Calculated properties

Task: estimate the r²SCAN+rVV10 result for the reaction N-W(NtBu)2(NMe2)* + NH3 + NH3 → N-W(NtBu)2(NH2)* + HNMe2 + NH3 (co-reactant's ligand exchange; following N-H* + W(NtBu)2(NMe2)2 → N-W(NtBu)2(NMe2)* + HNMe2; the grafted W is bonded to one NH of the surface) on (0001) surface of β-Si3N4 covered with NH2 (6.0 nm⁻²) and NH (6.0 nm⁻²) (1.50 nm² cell).
Answer: highest occupied level of the slab (after the step, with any gaseous product gone, relative to vacuum) -4.30 eV, lowest unoccupied level of the slab (after the step, with any gaseous product gone, relative to vacuum) -0.92 eV and change in the cell's outward dipole (after the step, with any gaseous product gone, from the surface before the step) 0.01 e Å

Task: estimate the DFT-r2SCAN result for an ordered alloy with Mo on 1 of 16 W sites in W (Im-3m, #229) (neutral W15Mo cell of symmetry Pm-3m, in tension along [100], other stresses relaxed).
Answer: transverse strain (perpendicular to the load and to [010], at 1% tensile strain) -0.3 %, transverse strain (perpendicular to the load and to [010], at 2.5% tensile strain) -0.7 %, transverse strain (perpendicular to the load and to [010], at 5% tensile strain) -1.3 %, transverse strain (perpendicular to the load and to [010], at 7.5% tensile strain) -2.0 %, transverse strain (perpendicular to the load and to [010], at 10% tensile strain) -2.7 % and transverse strain (perpendicular to the load and to [010], at 12.5% tensile strain) -3.5 %

Q: What does ωB97M-V/SMD//B3LYP-D4 give for the aqueous cleavage of the Si-C bond of SiF3-CH2SiH3 (a cluster model of SiC or SiCO) by HF with H3O⁺ (3 further explicit waters, etchant at 1 mol/L, its parts already together, associative path) (remark: this method missed its lab check; the change with temperature is unreliable)?
A: The Gibbs energy barrier at 80 °C (largest rise from the reactants or any minimum reached first) is 160.4 kJ/mol and the log10 of the Eyring rate per bond in s⁻¹ (80 °C, 1 mol/L of preassociated etchant) is -10.9.

Task: estimate the TASK on r²SCAN geometries result for heavily beryllium-doped GaSb (F-43m, 1.1×10²¹ dopant atoms/cm³ on 6.25% of the gallium sites) (periodic array of neutral dopants, at the undoped r2SCAN+rVV10 lattice, no spin-orbit coupling) (remark: the same calculation in HSE06 missed its lab check).
Answer: rise of the absorption edge 0.815 eV, optical effective mass of the holes 0.339 m_e and unscreened plasma energy 2.11 eV

Q: What does HSE06 on r²SCAN geometries give for a recoiling F atom in AlF3 (α-AlF3 structure, bonded to 2 Al, 176-atom cell at 0 K, kicked along [0.76 0.24 -1 0.91], 28° from pointing at a bonded neighbour, on a line that passes 0.7 Å from the F atom 5.0 Å ahead, one trajectory after a recoil of 46.9 eV) (remark: not checked against measurements)?
A: The energy stored in the relaxed damage is 5.56 eV.

Task: estimate the DFT-r2SCAN result for oxygen interstitial near the interface between monoclinic ZrO2(001) and amorphous SiO2 (3.6 Å into the monoclinic ZrO2 from interface 1, bonded to 1 O + 3 Zr at charge +2, bonded to 3 Zr at charge -2, Fermi level at the VBM of monoclinic ZrO2, against O2 molecules) (remark: one site in one model; its depth differs with its charge; not checked against measurements).
Answer: formation energy (charge +2) -0.11 eV, formation energy (charge +1) 0.86 eV and formation energy (charge -1) 3.11 eV

Q: What does harmonic transition-state theory on r²SCAN+rVV10//rev-vdW-DF2 give for the reaction Mo(CH2CHCH2)Cp(CO)2* → MoCp(CO)2* + CH2CHCH2* on Mo(321) precovered with 6.6 CO per nm² (1.67 nm² cell) (remark: the same calculation in rev-vdW-DF2 missed its lab check on clean surfaces' barriers; the barrier may be far too high, as the path may not begin at the reactant's lowest pose; any barrier to entering the layer is left out; the saddle is mainly another motion than the bond's breaking; may be too fast, as any rise to the separated fragments isn't counted)?
A: The log10 of the reaction probability per collision from the gas (300 °C, if the layer doesn't block it) is 0.0.

Q: What does DFT-r2SCAN give for Ti on Hf's site next to interstitial H in HfSiO4 (I41/amd) (charge 0, C1 symmetry, local vibrational mode: the 2nd highest of 3, in a phonon gap)?
A: The share of the mode's kinetic energy (on an O 0.98 Å from the defect's H) is 0.51, the share of the mode's kinetic energy (on a nearby Si) is 0.23 and the share of the mode's kinetic energy (on the defect's H) is 0.16.

Q: What does optB86b-vdW on r²SCAN geometries give for K substituting for Hf (KHf) in HfB2 (P6/mmm, #191) (rich limits set by the pure elements or spontaneous vacancies, ignoring other compounds) (remark: not checked against measurements; may not be converged with the cell's size)?
A: The solution energy (Hf-rich, K from bulk K) is 6.90 eV and the solution energy (B-rich, K from bulk K) is 3.77 eV.

Q: What does PBEsol on HSE06 geometries give for an oxygen divacancy (VO–VO) in InGaZnO4 (P2/m, #10) (Ga and Zn ordered in rows, charge +1, spin 1/2, on the O site with 3 In and 1 Zn at a mean 2.12 Å and the O site with 3 In and 1 Zn at a mean 2.12 Å, about C2h symmetry, nucleus: Zn with 4 O at 1.93 to 2.17 Å, 3.75 Å from the atom with the most spin, mean of 2 alike) (remark: this charge is never the stable one)?
A: The quadrupole coupling eQVzz/h of ⁶⁷Zn is 31.1 MHz and the net spin on the atom (in its Voronoi cell) is 0.053 electrons.

Q: What does r²SCAN ΔSCF give for an O atom (of a hydroxyl; neighbours In at 2.20 Å (which has 6 O), In at 2.20 Å (7 O), In at 2.48 Å (6 O); H at 0.989 Å; 0.99 Å from the defect) at interstitial H (charge +1; as a hydroxyl; nearest metals In at 2.5 Å, In at 2.6 Å, Ga at 2.6 Å, In at 3.0 Å and In at 3.3 Å) in amorphous InGaO_x (In/Ga = 2/1) (remark: a learned potential made the glass; without the cell's charged background, about 0.2 eV higher per unit of positive charge)?
A: The core-level O 1s binding-energy shift (relative to its element's mean in the defect-free film) is 1.31 eV.

Q: What does optB88-vdW//rev-vdW-DF2 give for Cu(CH3) adsorbate on Al/Cu-terminated θ-phase CuAl2(101) (remark: the same calculation in rev-vdW-DF2 missed its lab check)?
A: The formation energy (against Cu(s), CH4(g) and H2(g)) is 0.55 eV.

Task: estimate the r²SCAN-D4//ωB97X-D3(BJ) result for the reactant complex of the gas-phase ligand exchange Hf(CH3O)4 + Zn(C2H5)2 → Hf(C2H5)(CH3O)3 + Zn(C2H5)(CH3O) (singlet) (remark: not checked against measurements).
Answer: enthalpy at 298 K relative to the separated reactants -42.9 kJ/mol

Task: estimate the PBE0-D3(BJ)/SMD//B3LYP-D4 result for the aqueous oxidation of the Zn-Se bond of Zn(OH)(H2O)2-SeH (a cluster model of ZnSe) by H2O2 (3 further explicit waters, etchant at 1 mol/L, multistep oxidation) (remark: this method missed its lab check; the change with temperature is unreliable; the metal has fewer neighbors than in many solids, so may react far more easily than its film; the metal may hold too few waters; ωB97M-V's barriers on metals are below measured ones).
Answer: log10 of the Eyring rate per bond in s⁻¹ (80 °C, 1 mol/L of etchant) -2.4

Task: estimate the optB88-vdW//rev-vdW-DF2 result for AlCl2F adsorbed on the Al-terminated NiAl(100) surface (remark: the same calculation in rev-vdW-DF2 missed its lab check on binding energies).
Answer: harmonic free energy of adsorption at 10 Pa (200 °C) -1.52 eV, harmonic free energy of adsorption at 10 Pa (300 °C) -1.26 eV and harmonic free energy of adsorption at 10 Pa (400 °C) -1.01 eV

Task: estimate the DFT-HSE06 result for silicon dangling bond with two Si neighbors and one O neighbor, near the interface between Si(001) and SiO2 (1.2 Å into the Si from interface 1, total charge 0, reaction: Si-H + HCl → Si-Cl + H2) (remark: one path at one site in one model; not checked against measurements).
Answer: reverse barrier 2.25 eV